[r2SCAN+rVV10 shifted to the HSE06 gap] C26H30Cl2F2N4O2Pd (space group P-1): refractive index at 589 nm in a direction 21° from the a axis = 1.65, refractive index at 589 nm for light polarized at 53° to b = 1.85, refractive index (589 nm, 22° from c) = 1.92
[r2SCAN shifted to the HSE06 gap] Li3Mg2IrO6 (space group No. 12): refractive index n along [010] at λ = 589 nm = 0.12, refractive index for 589 nm light polarised parallel to the a-axis = 0.27, index of refraction at 589 nm for light polarized perpendicular to the ab-plane = 2.78
[r2SCAN shifted to the HSE06 gap] CrN (space group Immm): refractive index for 589 nm light polarised parallel to the a-axis = 4.77, refractive index n along [010] at λ = 589 nm = 5.33, real part of the refractive index for E ∥ c at 589 nm = 4.24; vs measured: CrN (Fm-3m): refractive index = 2.466 (film, at 564 nm), refractive index = 1.6 (film, at 248 nm)
[r2SCAN+rVV10 shifted to the HSE06 gap] RbCuMgSe2 (space group No. 67): refractive index for 589 nm light polarised parallel to the a-axis = 2.22, refractive index n along [010] at λ = 589 nm = 2.20, real part of the refractive index for E ∥ c at 589 nm = 2.24